Simulation summary

* a-In-Ga-O (cation ratio In:Ga = 1:1), O atom (neighbours Ga at 2.01 Å (which has 5 O), In at 2.19 Å (5 O), In at 2.21 Å (6 O), Ga at 2.31 Å (4 O); 2.3 Å from the defect) at an O vacancy holding one H (charge +1; as H on metal; the missing O was bonded to 3 In and 1 Ga; nearest metals Ga at 1.8 Å, In at 2.3 Å, In at 2.4 Å, Ga at 3.2 Å and In at 3.3 Å): r²SCAN (remark: such values missed their lab check; a learned potential made the glass) nuclear quadrupole coupling constant C_Q of ¹⁷O 3.32 MHz, EFG tensor asymmetry 0.80
* polar orthorhombic (Pca21) Hf0.5Zr0.5O2 with Al on 12.5% of the cation sites and Nb on 12.5% of the cation sites, stress-free, one Hf12Zr12Al4Nb4O64 SQS, monodomain, 1 = long axis, 3 = polarization direction with fluorite as the nonpolar reference: r²SCAN (remark: not checked against measurements; functionals disagree widely) effective thin-film piezoelectric constant d33,f, clamped in plane, along c -16.49 pm/V